We ran DFT (r2SCAN) on tetragonal intermetallic Nb6RuZn [I4/mmm] and found that its enthalpy of formation is -0.1 eV/atom.

When trigonal calcium indium phosphide CaInP [P3m1] is calculated with r2SCAN+rVV10, the cell volume per atom is 26 Å3/atom.